We ran optB88-vdW//rev-vdW-DF2 on the reaction CH3O* → HCHO* + H* on Ru(10-15) (remark: the same calculation in rev-vdW-DF2 missed its lab check) and found that its activation barrier from the adsorbed reactant is 0.67 eV.